Computed values

C10H10Br4Cl2N2O2U (P-1) / r2SCAN+rVV10 / modulus of the chlorine nuclear quadrupole coupling e²Qq/h: 70.5 MHz / highest ν_NQR(Cl): 35.6 MHz